Simulation summary

Formula & Symmetry & Functional & Photon energy at which the absorption coefficient reaches 10 μm⁻¹ [eV] & Reflectivity at 589 nm [%] & RI at 589 nm & 589 nm extinction coefficient & RI at 193 nm & 193 nm extinction coefficient \\
\hline
SeOCl$_{2}$ & P2$_{1}$/m, no. 11 & HSEsol & 4.462 & 11.24 & 2.009 & 0.000 & 1.483 & 1.075 \\